## LaPrSi₄Zn₆ [#191], -2.4% (0001) biaxial strain
PBEsol results
remark: doubtful
density of states N(E) averaged over approximately EF ± 0.4 eV: 0.864 states/eV per atom
total energy per atom referenced to zero strain: 6.762 meV atom⁻¹